thermal ALD of ruthenium on a Ru(0001) surface from Ru(hfac)2(CO)₂ (hfac = hexafluoroacetylacetonate) followed by CH₃CH₂OH (doses: 10 Pa for 2 s then 100 Pa for 10 s, with 5 s purges, hfac: hexafluoroacetylacetonate) was studied in a mean-field microkinetic model on rev-vdW-DF2 (worse than guessing on published processes) (remark: this model missed its lab check; the model has no sink for the precursor's carbon, so any that stays limits growth; no growth of Ru, with solid C favoured; that may be false, as this functional puts deposition too far uphill), where its net growth per cycle (GPC) of Ru at 100 °C equals 0.00 atoms/nm², its net growth per cycle (GPC) of Ru at 200 °C equals 0.00 atoms/nm², its net growth per cycle (GPC) of Ru at 300 °C equals 0.00 atoms/nm² and its net growth per cycle (GPC) of Ru at 400 °C equals 0.00 atoms/nm².